Crystal, Symmetry, Functional, Result
Ge3S5Se, R3, rVV10, elastic stiffness coefficient c33 35.26 GPa; elastic stiffness coefficient c44 9.25 GPa; Poisson's ratio from the Hill-averaged bulk and shear moduli 0.270
Ca2CuPt3, R-3m, HSE06, calculated bandgap 0.0 eV